First-principles data

a-InGaZnO$_{4}$ (low density, 4.75 g/cc), Zn atom (bonded to 4 O; 3.40 Å from the defect) at interstitial H (charge +1; as a hydroxyl; nearest metals Ga at 2.4 Å, In at 2.6 Å, Zn at 2.8 Å, Ga at 3.2 Å and Zn at 3.3 Å) / LAK on r2SCAN geometries (remark: such values missed their lab check; a learned potential made the glass) / quadrupole coupling C_Q of ⁶⁷Zn 13.6 MHz